Simulation summary

Task: estimate the LDA result for Hf-substituted anatase TiO₂ (1 Hf on Ti sites per 8 formula units) ((101) film at +2% biaxial strain, space group P1, the ideal anatase cell's axes, single domain at 0 K and fixed strain) (remark: the same calculation in r2SCAN+rVV10 missed its lab check; the cell is polar, so this may be a frozen ferroelectric's response).
Answer: effective dielectric constant perpendicular to the film plane over a ±1 MV/cm field range 44.8, out-of-plane polarization change ΔP_⊥ under a field of 1 MV/cm applied in the stiffer sense 3.83 μC cm⁻² and energy stored per unit volume at a through-thickness field of 1 MV/cm of the stiffer polarity 1.90 J/cm³

Q: What does r2SCAN+rVV10 with PBEsol's Born charges and ε∞ give for perovskite-type SrTiO₃ co-doped on the Ti sublattice with 1 Zn and 2 Nb per 8 formula units (minimum-energy configuration among those sampled, fully optimized, P1 symmetry, a ≤ b ≤ c in pseudocubic notation, monodomain, clamped-cell response at 0 K) (remark: this method missed its lab check; functionals give different space groups; seems to include a switch that may be irreversible; the cell is polar, so this may be a frozen ferroelectric's response; omits the quantum motion that keeps real SrTiO3 non-polar)?
A: The large-signal permittivity along b over ±1 MV/cm is 182, the polarisation response to a 1 MV/cm field along b, in the less polarisable sense is 11.86 μC cm⁻², the b-axis energy storage density (ESD) at 1 MV/cm in the stiffer sense is 4.26 J/cm³, the induced polarisation along the b axis at 1 MV/cm (softer polarity) is 20.26 μC cm⁻² and the energy-storage density W at E = 1 MV/cm (E ∥ b, softer polarity) is 4.10 J/cm³.

Task: estimate the r2SCAN+rVV10 with PBEsol's Born charges and ε∞ result for SrSnO₃ (perovskite) (biaxially strained (001) film, ε = 0%, Pnma structure, a_pc ≤ b_pc, single domain, clamped (constant strain), T = 0 K) (remark: not checked against measurements).
Answer: effective dielectric constant perpendicular to the film plane over a ±1 MV/cm field range 15.8, field-induced polarization perpendicular to the film at 1 MV/cm 1.31 μC cm⁻² and energy-storage density W at 1 MV/cm normal to the film 0.65 J/cm³

Q: What does LDA give for perovskite CaTiO3 with 6 La for Ca and 6 Al for Ti in 8 formula units (one quasi-random cell, stress-free, space group Amm2, pseudocubic axes a ≤ b ≤ c, single domain at 0 K and fixed strain) (remark: not checked against measurements; r2SCAN+rVV10 overestimates undoped CaTiO3's permittivity)?
A: The effective k value along a over ±1 MV/cm is 37.2, the field-induced polarization along a at 1 MV/cm is 3.20 μC cm⁻² and the dielectric energy density under a field of 1 MV/cm applied along a is 1.61 J/cm³.

Task: estimate the LDA result for rutile TiO2 ((111) film at -0.5% biaxial strain, space group C2/m, the ideal rutile cell's axes a ≤ b, single domain at 0 K and fixed strain) (remark: the same calculation in r2SCAN+rVV10 missed its lab check; undoped rutile TiO2 comes out much too soft).
Answer: effective dielectric constant perpendicular to the film plane over a ±1 MV/cm field range 216, field-induced polarization perpendicular to the film at 1 MV/cm 19.06 μC cm⁻² and energy-storage density W at 1 MV/cm normal to the film 8.54 J/cm³

Task: estimate the r2SCAN+rVV10 with PBEsol's Born charges and ε∞ result for rutile-phase TiO₂ containing 1 Lu in place of Ti and 1 F in place of O per 8 formula units (lowest-energy configuration found, relaxed at zero stress, space group Imm2, ideal rutile axes a ≤ b, single domain, clamped, 0 K) (remark: this method missed its lab check; undoped rutile TiO2 comes out much too soft).
Answer: large-signal permittivity along b over ±1 MV/cm 94.0, polarisation response to a 1 MV/cm field along b, in the less polarisable sense 8.19 μC cm⁻², b-axis energy storage density (ESD) at 1 MV/cm in the stiffer sense 4.07 J/cm³, induced polarisation along the b axis at 1 MV/cm (softer polarity) 8.28 μC cm⁻² and energy-storage density W at E = 1 MV/cm (E ∥ b, softer polarity) 4.10 J/cm³

Q: What does LDA give for Ba-alloyed SrTiO₃ perovskite with 3 Ba on the Sr sublattice per 4 formula units (lowest arrangement found, (111) film clamped to the lattice of SrRuO3, space group Pm, pseudocubic axes a ≤ b ≤ c, single domain at 0 K and fixed strain) (remark: the same calculation in r2SCAN+rVV10 missed its lab check; for one orientation of the dopants; seems to include a switch that may be irreversible; the cell is polar, so this may be a frozen ferroelectric's response; omits the quantum motion that keeps real SrTiO3 non-polar)?
A: The effective dielectric constant perpendicular to the film plane over a ±1 MV/cm field range is 312, the out-of-plane polarization change ΔP_⊥ under a field of 1 MV/cm applied in the stiffer sense is 10.14 μC cm⁻² and the energy stored per unit volume at a through-thickness field of 1 MV/cm of the stiffer polarity is 4.31 J/cm³.

Q: What does r2SCAN+rVV10 with PBEsol's Born charges and ε∞ give for RP-phase Ba₃Sn₂O₇ (stress-free, space group I4/mmm, the ideal Ruddlesden-Popper cell's axes a ≤ b, single domain at 0 K and fixed strain) (remark: not checked against measurements)?
A: The large-signal permittivity along b over ±1 MV/cm is 18.5, the change in polarization along b on applying 1 MV/cm is 1.55 μC cm⁻² and the W_st (1 MV/cm, E ∥ b) is 0.77 J/cm³.

Task: estimate the LDA result for rutile-structured TiO₂ with Ti-site co-substitution of 2 Al and 2 Sb per 8-f.u. supercell (lowest arrangement found, stress-free, space group Cmmm, the ideal rutile cell's axes a ≤ b, single domain at 0 K and fixed strain) (remark: the same calculation in r2SCAN+rVV10 missed its lab check; undoped rutile TiO2 comes out much too soft).
Answer: effective dielectric constant along the c axis over a ±1 MV/cm field range 68.4, induced polarization along c at 1 MV/cm 5.97 μC cm⁻² and ESD at 1 MV/cm along c 2.93 J/cm³

Q: What does LDA give for B1 MgO with 4 substitutional Sr on the Mg sublattice per 16-formula-unit supercell (one quasi-random cell, stress-free, space group Cm, pseudocubic axes a ≤ b ≤ c, single domain at 0 K and fixed strain) (remark: not checked against measurements; the cell is polar, so this may be a frozen ferroelectric's response; r2SCAN+rVV10 misses the rise in permittivity seen in real (Be,Mg)O films)?
A: The large-signal permittivity along b over ±1 MV/cm is 47.6, the polarisation response to a 1 MV/cm field along b, in the less polarisable sense is 3.77 μC cm⁻², the b-axis energy storage density (ESD) at 1 MV/cm in the stiffer sense is 1.51 J/cm³, the induced polarisation along the b axis at 1 MV/cm (softer polarity) is 4.48 μC cm⁻² and the energy-storage density W at E = 1 MV/cm (E ∥ b, softer polarity) is 1.84 J/cm³.

Q: What does r2SCAN+rVV10 with PBEsol's Born charges and ε∞ give for perovskite SrTiO3 with 1 Ba for Sr in 4 formula units ((001) film at +3% biaxial strain, space group Pmm2, pseudocubic axes a ≤ b, single domain at 0 K and fixed strain) (remark: this method missed its lab check; for one orientation of the dopants; the cell is polar, so this may be a frozen ferroelectric's response; its symmetry isn't settled; omits the quantum motion that keeps real SrTiO3 non-polar)?
A: The effective dielectric constant perpendicular to the film plane over a ±1 MV/cm field range is 64.2, the field-induced polarization perpendicular to the film at 1 MV/cm is 5.60 μC cm⁻² and the energy-storage density W at 1 MV/cm normal to the film is 2.76 J/cm³.

Task: estimate the PBEsol result for TiO₂ with a rutile-type crystal structure ((101) film clamped to the lattice of SnO2, space group Pc, the ideal rutile cell's axes, single domain at 0 K and fixed strain) (remark: the same calculation in r2SCAN+rVV10 missed its lab check; the cell is polar, so this may be a frozen ferroelectric's response; undoped rutile TiO2 comes out much too soft).
Answer: effective dielectric constant perpendicular to the film plane over a ±1 MV/cm field range 192, out-of-plane polarization change ΔP_⊥ under a field of 1 MV/cm applied in the stiffer sense 13.43 μC cm⁻² and energy stored per unit volume at a through-thickness field of 1 MV/cm of the stiffer polarity 6.29 J/cm³

Q: What does PBEsol give for rutile-structured TiO₂ with Ti-site co-substitution of 1 Al and 1 Ta per 8-f.u. supercell (most stable configuration found, (110)-oriented film coherently strained on SnO₂, P1 symmetry, axes of the ideal rutile cell with a ≤ b, monodomain, 0 K, fixed strain) (remark: the same calculation in r2SCAN+rVV10 missed its lab check; functionals give different space groups; for one orientation of the dopants; the cell is polar, so this may be a frozen ferroelectric's response; undoped rutile TiO2 comes out much too soft)?
A: The effective dielectric constant perpendicular to the film plane over a ±1 MV/cm field range is 67.8, the out-of-plane polarization change ΔP_⊥ under a field of 1 MV/cm applied in the stiffer sense is 5.47 μC cm⁻² and the energy stored per unit volume at a through-thickness field of 1 MV/cm of the stiffer polarity is 2.62 J/cm³.

Q: What does r2SCAN+rVV10 with PBEsol's Born charges and ε∞ give for SrTiO₃ perovskite containing 1 titanium vacancy and 2 oxygen vacancies per 4 formula units (minimum-energy configuration among those sampled, fully optimized, P1 symmetry, a ≤ b ≤ c in pseudocubic notation, monodomain, clamped-cell response at 0 K) (remark: this method missed its lab check; functionals disagree on whether it's polar; seems to include a switch that may be irreversible; the cell is polar, so this may be a frozen ferroelectric's response; omits the quantum motion that keeps real SrTiO3 non-polar)?
A: The effective dielectric constant along the c axis over a ±1 MV/cm field range is 126, the induced dipole moment per unit volume at 1 MV/cm along +c or −c, whichever is dielectrically stiffer is 3.58 μC cm⁻², the capacitive energy density on charging to 1 MV/cm along +c or −c, whichever is dielectrically stiffer is 1.60 J/cm³, the field-induced polarisation along c at 1 MV/cm, softer sense is 18.62 μC cm⁻² and the U_stored (E = 1 MV/cm, E ∥ c, softer polarity) is 1.75 J/cm³.

Task: estimate the r2SCAN+rVV10 with PBEsol's Born charges and ε∞ result for perovskite-type SrTiO₃ co-doped on the Ti sublattice with 1 Ga and 1 Nb per 8 formula units (minimum-energy configuration among those sampled, fully optimized, P1 symmetry, a ≤ b ≤ c in pseudocubic notation, monodomain, clamped-cell response at 0 K) (remark: this method missed its lab check; seems to include a switch that may be irreversible; the cell is polar, so this may be a frozen ferroelectric's response; omits the quantum motion that keeps real SrTiO3 non-polar).
Answer: effective dielectric constant along the c axis over a ±1 MV/cm field range 173, induced dipole moment per unit volume at 1 MV/cm along +c or −c, whichever is dielectrically stiffer 12.87 μC cm⁻², capacitive energy density on charging to 1 MV/cm along +c or −c, whichever is dielectrically stiffer 4.28 J/cm³, field-induced polarisation along c at 1 MV/cm, softer sense 17.58 μC cm⁻² and U_stored (E = 1 MV/cm, E ∥ c, softer polarity) 4.46 J/cm³

Task: estimate the r2SCAN+rVV10 with PBEsol's Born charges and ε∞ result for Ga-substituted rutile TiO₂ (8-f.u. supercell, 2 Ga_Ti, 1 oxygen vacancy) (most stable configuration found, (110)-oriented film coherently strained on RuO₂, P1 symmetry, axes of the ideal rutile cell with a ≤ b, monodomain, 0 K, fixed strain) (remark: this method missed its lab check; for one orientation of the dopants; the cell is polar, so this may be a frozen ferroelectric's response; undoped rutile TiO2 comes out much too soft).
Answer: effective dielectric constant perpendicular to the film plane over a ±1 MV/cm field range 94.4, out-of-plane polarization change ΔP_⊥ under a field of 1 MV/cm applied in the stiffer sense 6.19 μC cm⁻² and energy stored per unit volume at a through-thickness field of 1 MV/cm of the stiffer polarity 2.93 J/cm³

Q: What does PBEsol give for the rock-salt phase of MgO ((111) layer, +2% equibiaxial strain, R3̄m monodomain, pc axes a ≤ b ≤ c, constant-strain conditions at 0 K) (remark: not checked against measurements; r2SCAN+rVV10 misses the rise in permittivity seen in real (Be,Mg)O films)?
A: The effective dielectric constant perpendicular to the film plane over a ±1 MV/cm field range is 11.2, the field-induced polarization perpendicular to the film at 1 MV/cm is 0.90 μC cm⁻² and the energy-storage density W at 1 MV/cm normal to the film is 0.45 J/cm³.

Q: What does LDA give for rutile-structured TiO₂ with Ti-site Sn substitution (7 in 8 f.u.) (one quasi-random cell, stress-free, space group Immm, the ideal rutile cell's axes a ≤ b, single domain at 0 K and fixed strain) (remark: the same calculation in r2SCAN+rVV10 missed its lab check; undoped rutile TiO2 comes out much too soft)?
A: The large-signal permittivity along b over ±1 MV/cm is 17.5, the change in polarization along b on applying 1 MV/cm is 1.46 μC cm⁻² and the W_st (1 MV/cm, E ∥ b) is 0.73 J/cm³.

Q: What does PBEsol give for BaZrO₃ (perovskite) ((111) layer, -2% equibiaxial strain, P1̄ monodomain, pc axes a ≤ b ≤ c, constant-strain conditions at 0 K) (remark: not checked against measurements)?
A: The effective dielectric constant perpendicular to the film plane over a ±1 MV/cm field range is 48.0, the field-induced polarization perpendicular to the film at 1 MV/cm is 4.16 μC cm⁻² and the energy-storage density W at 1 MV/cm normal to the film is 2.07 J/cm³.

Q: What does PBEsol give for anatase TiO2 ((001) film clamped to the lattice of SrRuO3, space group P41212, the ideal anatase cell's axes a ≤ b, single domain at 0 K and fixed strain) (remark: the same calculation in r2SCAN+rVV10 missed its lab check)?
A: The effective dielectric constant perpendicular to the film plane over a ±1 MV/cm field range is 64.5, the field-induced polarization perpendicular to the film at 1 MV/cm is 5.63 μC cm⁻² and the energy-storage density W at 1 MV/cm normal to the film is 2.74 J/cm³.

Task: estimate the LDA result for TiO₂ in the rutile structure with Y on 1 of the Ti sites and Li on 1 of the interstitial sites in 8 formula units (most stable configuration found, fully relaxed cell, P1 symmetry, parent rutile axes a ≤ b, monodomain response at 0 K and fixed strain) (remark: the same calculation in r2SCAN+rVV10 missed its lab check; the cell is polar, so this may be a frozen ferroelectric's response; undoped rutile TiO2 comes out much too soft).
Answer: effective dielectric constant along the c axis over a ±1 MV/cm field range 77.6, induced dipole moment per unit volume at 1 MV/cm along +c or −c, whichever is dielectrically stiffer 6.44 μC cm⁻², capacitive energy density on charging to 1 MV/cm along +c or −c, whichever is dielectrically stiffer 3.15 J/cm³, field-induced polarisation along c at 1 MV/cm, softer sense 7.14 μC cm⁻² and U_stored (E = 1 MV/cm, E ∥ c, softer polarity) 3.64 J/cm³

Task: estimate the LDA result for Ba-alloyed SrHfO₃ perovskite with 2 Ba on the Sr sublattice per 8 formula units (one special quasirandom structure, stress-free geometry, space group P21/m, pseudocubic a ≤ b ≤ c, mechanically clamped single domain at 0 K) (remark: not checked against measurements).
Answer: large-signal permittivity along b over ±1 MV/cm 32.7, change in polarization along b on applying 1 MV/cm 2.81 μC cm⁻² and W_st (1 MV/cm, E ∥ b) 1.40 J/cm³

Task: estimate the LDA result for anatase-type TiO₂ with Ti-site co-doping by 4 In and 4 Ta per 8 formula units (minimum-energy configuration among those examined, no residual stress, sp. gr. P2/c, anatase parent-cell axes (a ≤ b), monodomain at constant strain and 0 K) (remark: the same calculation in r2SCAN+rVV10 missed its lab check).
Answer: large-signal permittivity along b over ±1 MV/cm 12.1, change in polarization along b on applying 1 MV/cm 0.98 μC cm⁻² and W_st (1 MV/cm, E ∥ b) 0.49 J/cm³

Q: What does r2SCAN+rVV10 with PBEsol's Born charges and ε∞ give for Al-substituted rutile TiO₂ (8-f.u. supercell, 2 Al_Ti, 1 oxygen vacancy) (lowest arrangement found, (101) film at 0% biaxial strain, space group Cm, the ideal rutile cell's axes, single domain at 0 K and fixed strain) (remark: this method missed its lab check; undoped rutile TiO2 comes out much too soft)?
A: The effective dielectric constant perpendicular to the film plane over a ±1 MV/cm field range is 58.1, the out-of-plane polarization change ΔP_⊥ under a field of 1 MV/cm applied in the stiffer sense is 4.95 μC cm⁻² and the energy stored per unit volume at a through-thickness field of 1 MV/cm of the stiffer polarity is 2.42 J/cm³.

Q: What does r2SCAN+rVV10 with PBEsol's Born charges and ε∞ give for perovskite SrTiO3 ((111) film at +0.5% biaxial strain, space group Cc, pseudocubic axes a ≤ b ≤ c, single domain at 0 K and fixed strain) (remark: this method missed its lab check; functionals disagree on how polar it is; seems to include a switch that may be irreversible; the cell is polar, so this may be a frozen ferroelectric's response; its symmetry isn't settled; omits the quantum motion that keeps real SrTiO3 non-polar)?
A: The effective dielectric constant perpendicular to the film plane over a ±1 MV/cm field range is 320, the out-of-plane polarization change ΔP_⊥ under a field of 1 MV/cm applied in the stiffer sense is 23.10 μC cm⁻² and the energy stored per unit volume at a through-thickness field of 1 MV/cm of the stiffer polarity is 5.14 J/cm³.

Q: What does LDA give for anatase TiO2 with 1 Zn for Ti and 2 interstitial H in 8 formula units (lowest arrangement found, stress-free, space group P1, the ideal anatase cell's axes a ≤ b, single domain at 0 K and fixed strain) (remark: the same calculation in r2SCAN+rVV10 missed its lab check)?
A: The effective k value along a over ±1 MV/cm is 47.3, the field-induced polarization along a at 1 MV/cm (stiffer sense) is 4.08 μC cm⁻², the capacitive energy density at an a-axis electric field of 1 MV/cm with the stiffer polarity is 2.02 J/cm³, the field-induced polarization along a at 1 MV/cm (softer sense) is 4.11 μC cm⁻² and the stored energy density at 1 MV/cm along a (softer field polarity) is 2.03 J/cm³.

Task: estimate the PBEsol result for rutile TiO2 with 1 Be for Ti and 2 interstitial H in 16 formula units (lowest arrangement found, stress-free, space group P1, the ideal rutile cell's axes a ≤ b, single domain at 0 K and fixed strain) (remark: the same calculation in r2SCAN+rVV10 missed its lab check; the rutile cell is partly reconstructed; the rutile cell can't hold a distortion that may lower it; the cell is polar, so this may be a frozen ferroelectric's response; undoped rutile TiO2 comes out much too soft).
Answer: effective dielectric constant along the c axis over a ±1 MV/cm field range 219, induced dipole moment per unit volume at 1 MV/cm along +c or −c, whichever is dielectrically stiffer 18.02 μC cm⁻², capacitive energy density on charging to 1 MV/cm along +c or −c, whichever is dielectrically stiffer 7.93 J/cm³, field-induced polarisation along c at 1 MV/cm, softer sense 20.57 μC cm⁻² and U_stored (E = 1 MV/cm, E ∥ c, softer polarity) 8.87 J/cm³

Task: estimate the LDA result for anatase-type TiO₂ with Ti-site co-doping by 2 In and 1 W per 8 formula units (most stable configuration found, cell and ions fully relaxed, P1 symmetry, ideal anatase axes (a ≤ b), single-domain response at fixed strain, T = 0 K) (remark: the same calculation in r2SCAN+rVV10 missed its lab check; the cell is polar, so this may be a frozen ferroelectric's response).
Answer: large-signal permittivity along b over ±1 MV/cm 53.6, polarisation response to a 1 MV/cm field along b, in the less polarisable sense 4.17 μC cm⁻², b-axis energy storage density (ESD) at 1 MV/cm in the stiffer sense 1.92 J/cm³, induced polarisation along the b axis at 1 MV/cm (softer polarity) 5.13 μC cm⁻² and energy-storage density W at E = 1 MV/cm (E ∥ b, softer polarity) 2.44 J/cm³

Q: What does r2SCAN+rVV10 with PBEsol's Born charges and ε∞ give for the 8-formula-unit SrTiO₃ perovskite supercell with 3 La substituted for Sr and 3 Al for Ti (constant-strain, single-domain values at 0 K for one stress-free quasirandom P1 structure, pseudocubic axes ordered a ≤ b ≤ c) (remark: this method missed its lab check; omits the quantum motion that keeps real SrTiO3 non-polar)?
A: The large-signal permittivity along b over ±1 MV/cm is 91.8, the polarisation response to a 1 MV/cm field along b, in the less polarisable sense is 7.82 μC cm⁻², the b-axis energy storage density (ESD) at 1 MV/cm in the stiffer sense is 3.55 J/cm³, the induced polarisation along the b axis at 1 MV/cm (softer polarity) is 8.25 μC cm⁻² and the energy-storage density W at E = 1 MV/cm (E ∥ b, softer polarity) is 3.75 J/cm³.

Q: What does PBEsol give for TiO₂ in the rutile structure with Ga on 2 of the Ti sites and Li on 2 of the interstitial sites in 8 formula units (most stable configuration found, fully relaxed cell, C2 symmetry, parent rutile axes a ≤ b, monodomain response at 0 K and fixed strain) (remark: the same calculation in r2SCAN+rVV10 missed its lab check; functionals give different forms of the rutile cell; undoped rutile TiO2 comes out much too soft)?
A: The effective dielectric constant along the c axis over a ±1 MV/cm field range is 46.9, the induced dipole moment per unit volume at 1 MV/cm along +c or −c, whichever is dielectrically stiffer is 4.04 μC cm⁻², the capacitive energy density on charging to 1 MV/cm along +c or −c, whichever is dielectrically stiffer is 2.01 J/cm³, the field-induced polarisation along c at 1 MV/cm, softer sense is 4.09 μC cm⁻² and the U_stored (E = 1 MV/cm, E ∥ c, softer polarity) is 2.04 J/cm³.

Task: estimate the LDA result for the 8-formula-unit anatase TiO₂ cell containing 1 substitutional Al_Ti and 1 interstitial H_i (most stable configuration found, cell and ions fully relaxed, P1 symmetry, ideal anatase axes (a ≤ b), single-domain response at fixed strain, T = 0 K) (remark: the same calculation in r2SCAN+rVV10 missed its lab check).
Answer: large-signal permittivity along b over ±1 MV/cm 44.2, polarisation response to a 1 MV/cm field along b, in the less polarisable sense 3.82 μC cm⁻², b-axis energy storage density (ESD) at 1 MV/cm in the stiffer sense 1.89 J/cm³, induced polarisation along the b axis at 1 MV/cm (softer polarity) 3.84 μC cm⁻² and energy-storage density W at E = 1 MV/cm (E ∥ b, softer polarity) 1.91 J/cm³

Task: estimate the r2SCAN+rVV10 with PBEsol's Born charges and ε∞ result for SrTiO₃ (perovskite) ((110) film clamped to the lattice of CaRuO3, space group Imm2, pseudocubic axes a ≤ b, single domain at 0 K and fixed strain) (remark: this method missed its lab check; functionals disagree on whether it's polar; seems to include a switch that may be irreversible; the cell is polar, so this may be a frozen ferroelectric's response; omits the quantum motion that keeps real SrTiO3 non-polar).
Answer: effective dielectric constant perpendicular to the film plane over a ±1 MV/cm field range 248, out-of-plane polarization change ΔP_⊥ under a field of 1 MV/cm applied in the stiffer sense 16.63 μC cm⁻² and energy stored per unit volume at a through-thickness field of 1 MV/cm of the stiffer polarity 5.65 J/cm³